Computed values

Formula  Symmetry  Method  Mixing enthalpy with respect to P63mc GaAs and P63mc AlAs [meV per atom]
AlGa$_3$As$_4$  Cm, No. 8  PBEsol+D3  2.220